First-principles data

Q: What does DFT-HSE06 give for a (001) slab of AuKS₃ [C2/c] (3.4 Å film)?
A: The γ_surf is 0.1 J/m².

Task: estimate the MS1 result for a (001) slab of TaLuO₄ [C2/m] (13.4 Å film) (remark: doubtful: it includes the strain energy of another functional's geometry).
Answer: γ_surf 1.2 J/m²

Task: estimate the DFT-PBEsol result for a (101̄0) slab of AuPtRh₂Mg₄ [R3̄m] (5.1 Å film).
Answer: γ_surf 1.7 J/m²

Q: What does MACE-MPA-0 (machine-learned potential) give for the (110) surface of HfTiTaPd [P4mm] (4.6 Å film)?
A: The γ_surf is 1.7 J/m².

Task: estimate the vdW-DF-cx result for a (112̄0) slab of BiLuO₂ [R3̄m] (3.4 Å film).
Answer: γ_surf 1.1 J/m²

Q: What does PET-MAD-S 1.6 (machine-learned potential) give for a (100) slab of BiPd₄Pt [C2/m] (9.3 Å film)?
A: The γ_surf is 1.1 J/m².

Q: What does r2SCAN+SOC give for the (10-10) surface of La2Zn3Al6 [P-62m] (6.7 Å film)?
A: The γ_surf is 1.3 J/m².

Task: estimate the rev-vdW-DF2 result for a (112̄0) slab of AlPt₂Y [R3̄m] (8.7 Å film) (remark: doubtful: it includes the strain energy of another functional's geometry).
Answer: γ_surf 1.6 J/m²